Within r²SCAN + SOC + Boltzmann transport with a constant mean free path, L12 Pt3In [Pm-3m] (r2SCAN structure) (remark: not checked against measurements) is found to have an orbital MR (B ⊥ I, Bλ = 100 T nm, three-axis average) of 0.64 %, an orbital MR (B ⊥ I, Bλ = 1000 T nm, three-axis average) of 27 %, an orbital contribution to the longitudinal magnetoresistance at Bλ = 100 T nm, averaged over x, y and z of 0.33 % and an orbital contribution to the longitudinal magnetoresistance at Bλ = 1000 T nm, averaged over x, y and z of 16 %. O interstitial in amorphous Ga-Zn-O (Ga:Zn = 1:1) (at a site where it rests at charge 0 as a peroxide ion, with O bonded to Zn at 1.99 Å, Ga at 2.01 Å, and O bonded to Ga at 1.89 Å, Fermi level at the conduction band minimum, against ½O2) was studied in DD-PBE0 (remark: a learned potential made the glass; not checked against measurements, and a related check on crystals missed; one site in one model), where its ΔEf (charge 0) equals 1.02 eV. Al5 cluster adsorbed on the bare theta-TaN(0001) surface with Ta termination (most favorable adsorption geometry found, cluster unreacted with the surface) was studied in r²SCAN+rVV10 (remark: this method missed its lab check; a larger cell may hold a lower, longer shape; the program warned about an electronic state; the slab's magnetism may be an artefact), where its Eb = [n E_adatom/slab − E_cluster/slab − (n − 1) E_slab]/n equals 0.45 eV, its E_detach (one atom to an isolated adatom) equals 0.97 eV, its E_form per atom (vs. bulk metal) equals -0.89 eV, its average binding energy per atom of the supported cluster, free-atom reference (positive = bound) equals 4.63 eV and its E_3 + E_2 − EN (adsorbed clusters, N the total number of atoms) equals 1.18 eV. The reaction Si-N + H2O → Si-OH + H-N of one molecule with one Si-N bond in amorphous Si2N2O (at one 1.87 Å bond picked for a low product, with the attacked Si bonded to 1 O and 3 N, and the leaving N to 3 Si at angles of 89° and 153° to the bond) was studied in transition-state theory on r²SCAN+rVV10 (remark: not checked against measurements; a learned potential made the glass; the highest of 2 saddles; a higher saddle may lie on the way; no tunnelling or back reaction), where its pre-exponential factor including the ZPE term at 25 °C (log10 of the value in s⁻¹) equals 13.1, its intrinsic rate constant at 400 °C with the molecule in place at the bond (log10 of the value in s⁻¹) equals 3.9, its log10 of the reaction rate per bond in s⁻¹ at 400 °C, in equilibrium with the gas at 1 bar equals -0.4, its pre-exponential factor including the ZPE term at 400 °C (log10 of the value in s⁻¹) equals 12.4, its intrinsic rate constant at 900 °C with the molecule in place at the bond (log10 of the value in s⁻¹) equals 7.2 and its log10 of the reaction rate per bond in s⁻¹ at 900 °C, in equilibrium with the gas at 1 bar equals 1.7. Within rev-vdW-DF2, the surface reaction cyclo[CH₂CH₂CH₂CH₂CH₂](ads) → cyclo[CH₂CH₂CH₂CH₂CH](ads) + H(ads) on W(110) (remark: not checked against measurements) is found to have a ΔE_rxn (species adsorbed separately) of -0.76 eV. Within ωB97M-V/SMD//B3LYP-D4, Si–Si bond scission by HF₂⁻ in water for the silicon model cluster Si(OH)₃–SiH₃ (explicit solvation by 2 further H2O, 1 mol dm⁻³ etchant, by an associative mechanism) (remark: this method missed its lab check) is found to have a largest free energy barrier at 25 °C measured from the reactants or any preceding minimum of 49.3 kJ/mol, a decadic logarithm of the Eyring–Polanyi rate per bond in s⁻¹ at 25 °C with etchant at 1 mol dm⁻³ of 4.2 and a decimal logarithm of the second-order Eyring rate coefficient per bond in dm³ mol⁻¹ s⁻¹ at 25 °C and infinite dilution of 4.2. the aqueous reaction Si(OH)2(OSiH3)(C(CH3)3) + H2O → Si(OH)3(C(CH3)3) + SiH3(OH) (pure water as a continuum only, non-dissociated solutes at 1 mol/L) was studied in DLPNO-CCSD(T)/CBS//B3LYP-D4 plus ωB97M-V/SMD solvation (remark: checked against only a few measurements), where its Gibbs free energy change for the reaction at 25 °C equals 7.7 kJ/mol. Within rev-vdW-DF2, In_Nb in NbSi₂(101̄2) (Si-terminated, site depth 1.2 Å) (In does not stay on-site when relaxed) is found to have a h_In above the clean-surface top atomic plane of -0.22 angstrom, a distance of In from the ideal lattice position of 1.05 angstrom, a closest indium–silicon contact distance of 2.83 angstrom, a closest indium–niobium contact distance of 3.21 angstrom, a Bader charge on In of 0.34 e and a maximum atomic displacement d_max in the host of 0.88 angstrom. Within LAK on r²SCAN geometries, an H atom (of a hydroxyl; nearest O at 0.980 and 1.80 Å; its O has Zn at 2.01 Å (which has 4 O), Ga at 2.19 Å (5 O), In at 2.21 Å (6 O)) at interstitial H (charge +1; as a hydroxyl; nearest metals Zn at 2.3 Å, In at 2.3 Å, Zn at 2.4 Å, Ga at 2.7 Å and Zn at 3.0 Å) in a-In–Ga–Zn–O with cation ratio In:Ga:Zn = 2:1:3 (remark: such values missed their lab check, which had only other elements; a learned potential made the glass) is found to have a C_Q(²H) of 0.251 MHz and an asymmetry parameter of the nuclear quadrupole interaction of 0.05. A Ta_Zr center in baddeleyite (ZrO₂) (charge-state-specific ground-state geometry) was studied in DFT (r2SCAN) (remark: not checked against measurements), where its relaxation volume ΔV_rel of the +1 charge state, Fermi energy at the valence band edge equals -5.0 Å³, its relaxation volume for q = +1, EF at the CBM equals -4.8 Å³, its dE_f/dε_∥ ((001) biaxial strain, tension positive, charge state +1, EF = E_VBM) equals 105 meV/% and its rate of change of formation energy with axial tensile strain, stress applied along [100] only, charge +1, electron chemical potential at the valence band maximum equals 60 meV/%. polar orthorhombic (Pca2_1) Hf₀.₅Zr₀.₅O₂, La on 6.25% of cation sites, Sc on 6.25% of cation sites, compensating O vacancies on 3.12% of O sites (mechanically free, single Hf₁₄Zr₁₄La₂Sc₂O₆₂ SQS, monodomain, long axis as 1, polarization as 3, sign of P taken from the fluorite reference) was studied in r²SCAN+rVV10 (remark: not checked against measurements; the polar phase is strongly distorted), where its piezoelectric strain constant d33 equals -1.1 pm/V, its piezoelectric strain constant d31 equals 2.8 pm/V, its piezoelectric strain constant d32 equals -3.0 pm/V, its piezoelectric strain constant d15 equals 4.3 pm/V, its piezoelectric strain constant d24 equals 11.4 pm/V and its effective piezoelectric coefficient d33,f of a clamped film along c equals -1.32 pm/V. Within r²SCAN+rVV10//rev-vdW-DF2, the reaction Al(Me-amd)(CH3)* → Al(Me-amd)* + CH3* on Al-terminated θ-CuAl2(001) precovered with 8.2 N per nm² (1.46 nm² cell, Me-amd: N,N'-dimethylacetamidinate) (remark: the same calculation in rev-vdW-DF2 missed its lab check on clean surfaces' barriers; the surface itself rearranges; the saddle has no imaginary mode on a rigid slab; the search may have missed a lower arrangement of the layer; may include a further rebuilding of the surface) is found to have a transition-state energy relative to the adsorbed reactant of 1.48 eV and a transition-state energy relative to the separately adsorbed products of 0.29 eV.